Gd4Ca3O9 (#146), Sr substitutional on Ca (Sr_Ca) (site 3 of 3), 1 of 6 replaced by HSE06 (remark: doubtful: it includes the strain energy of another functional's geometry) => energy of substitution 0.23 eV
Cr2Hf3N5 (#139) by r2SCAN => unit-cell edge length a 3.152 Å, lattice parameter c 21.93 Å, density 10.82 g/cm³, average nearest-neighbor distance ⟨dNN⟩ 2.139 Å, shortest interatomic distance d_min 2.092 Å
ZrHfS2Te2, Sb substitutional on Te (Sb_Te) in a sheet, dopant: Sb, 12.5% by PBEsol (remark: doubtful) => M_tot per cell 0.444 μB, largest local magnetic moment (spin contribution) 0.042 μB
ZrTeSe4 (#12), neutral vacancy on the Te sublattice (V_Te), supercell of 36 atoms by HSE12 (remark: doubtful: the cell, or its vacuum, may be too small for this result) => computed largest energy gap near the Fermi level 1.242 eV, computed HOMO-LUMO gap 1.242 eV
ScNa2SbTe4 (#10), neutral Te antisite on the Sb site (Te_Sb), supercell of 32 atoms by BLYP => computed largest energy gap near the Fermi level 0.693 eV, computed HOMO-LUMO gap 0.000 eV
Zn6Au2Ca3Sr (#6) by PET-OMat-S (machine-learned potential) (remark: doubtful: the cells may differ in a second way, such as a distortion that only some of them made, so their differences needn't come from the stated change) => alloy formation enthalpy from the Cm parent compounds Ca2AuZn3 and Sr2AuZn3 6.252 meV per atom
Au8Pt (#139) by PBEsol => elastic constant C33 208.9 GPa, elastic constant C44 42.81 GPa, Poisson's ratio (Voigt–Reuss–Hill average) 0.426, polycrystalline longitudinal sound velocity 3.393 km/s, polycrystalline shear wave velocity 1.220 km/s, θD from the mean sound velocity 161.3 K
CoLaMg2Ba (#123), neutral La antisite on the Mg site (La_Mg), supercell of 30 atoms by r2SCAN => average DOS within approximately ±0.4 eV of the Fermi level 0.692 states/eV per atom
Ge6As4SbP (Cm) by HSE06+D3 => alloy formation enthalpy from the C2/m parent compounds Ge3As2P and Ge3As2Sb 5.199 meV per atom
GaPdSc(11-20) surface (#187), 10.9 Å thick by HSE06 (remark: doubtful: it includes the strain energy of another functional's geometry) => surface energy 1.62 J/m2
Al8C3N4 (R-3m), B substituting for C (6-fold site), 11.1% B by r2SCAN => unit-cell edge length a 3.228 Å, lattice parameter c 55.15 Å, mean dopant–neighbour distance over the 6 closest atoms 2.106 Å, relative change in mean atomic volume 0.566 %
Pd4Zr2HfAs4 (#1), neutral As antisite on the Zr site (As_Zr) (15-fold site), 33-atom supercell, elemental reference states by r2SCAN => defect formation energy 3.59 eV